According to r²SCAN+rVV10, a surface O atom (bonded to Si, and to Ge of the adsorbate; level with the adsorbate-free surface's top heavy atom; one of 2 alike) beside the adsorbed product of the step O-H* + O-GeCl3* → (O)2GeCl2* + HCl (earlier: GeCl4 binds at O-H and loses Cl as HCl) on amorphous SiO₂ with a surface OH density of 4.1 nm⁻² (coverage 0.69 per nm²) (remark: one small patch, and a learned potential made the glass; the surface is metastable, as it has a lower form; the product may have lower forms) has a d(O–Si) of 1.61 angstrom and a bond length between surface O and adsorbate Ge of 1.74 angstrom.